According to DSH, Cs3AuI2 (space group I4/mmm) has a calculated smallest direct gap of 4.532 eV.